Computed values

Q: What does r²SCAN give for Si substituting for Ge (site 1 of 2) in GeS2 (Fdd2) (1 in 12)?
A: The cell length a is 11.12 Å, the unit cell dimension b is 22.59 Å, the lattice constant c is 8.002 Å, the mean dopant-site bond length (CN = 4) is 2.141 Å and the relative variation of the volume per atom is -0.175 %.

Task: estimate the GGA-PBEsol result for orthorhombic ZrLu2O5 (Cmcm).
Answer: volume per atom 14.8 Å³/atom

Task: estimate the r2SCAN+D3(BJ)-ATM+SOC result for the Au(W) defect in β-tungsten diphosphide (8.33% Au-doped) (remark: doubtful: the average over energy may be far from the value at the Fermi level itself, and can even change the other way).
Answer: DOS near EF (about ±0.4 eV) 0.214 states/eV per atom

Q: What does HSE give for a (010)-oriented orthorhombic InNa5O4 surface (Pmmn) (11.4 Å thick layer)?
A: The surface energy γ is 0.72 J/m2.

Q: What does GGA-PBEsol give for the In(Cd) defect in monoclinic CdNa6Ge2 (C2/m) (1 of 4 replaced)?
A: The ΔE_sub is 0.17 eV.

Task: estimate the r²SCAN result for a (001)-oriented orthorhombic PtV2 surface (Fmmm) (5.9 Å thick layer).
Answer: mean distance to the closest neighbouring atom 2.653 Å, extent of the slab's atomic coordinates along the surface normal 3.876 Å and shortest nearest-neighbor distance 2.653 Å

Task: estimate the r2SCAN+SOC result for a (10-10)-oriented hexagonal IrTiSc surface (P-62m) (9.4 Å thick layer).
Answer: calculated band gap 0.00 eV

Task: estimate the HISS result for the Pd(Pt)[0] defect in monoclinic Pd3Pt2Ba8 (C2/m) (periodic cell with 26 atoms).
Answer: DOS near EF (about ±0.4 eV) 0.451 states/eV per atom